Task: estimate the the RPA on the bulk modulus (on r2SCAN's orbitals) result for CsCl-type TiZn.
Answer: bulk modulus by the RPA 114 GPa

Q: What does r2SCAN give for MgPtMoO6 (space group P2/c)?
A: The volume is 11 Å³/atom.

Task: estimate the r2SCAN+rVV10 result for monoclinic Ge<sub>2</sub>S<sub>4</sub>F (space group C2/c).
Answer: volume 26 Å³/atom

Task: estimate the r2SCAN+rVV10 result for orthorhombic Zn<sub>2</sub>SbAs (space group P2<sub>1</sub>2<sub>1</sub>2<sub>1</sub>).
Answer: formation energy -0.1 eV/atom

Task: estimate the AFQMC on cohesion (with the RPA's size correction) result for monoclinic Ba<sub>2</sub>C<sub>3</sub> (space group C2/m).
Answer: cohesive energy by AFQMC 5.34 eV per atom and share of the cohesive energy that comes from correlation 35 %

Q: What does r2SCAN give for monoclinic Sm<sub>4</sub>SeS<sub>3</sub> (space group C2/m) (remark: 4f levels left out)?
A: The calculated band gap is 0.0 eV.

Q: What does r2SCAN give for SrMn2PtTe6 (space group C2/m) (remark: the magnetic order is undecided)?
A: The largest atomic moment is 4.23 μB, the magnetisation is 0.00 T, the size of the spin polarisation at Fermi level is 0.00 % and the lead of parallel spins over the best other order is -10 meV per magnetic atom.

Q: What does r2SCAN+U give for triclinic Cs<sub>3</sub>FeI<sub>3</sub>Br<sub>2</sub>F (space group P1)?
A: The volume is 46 Å³/atom.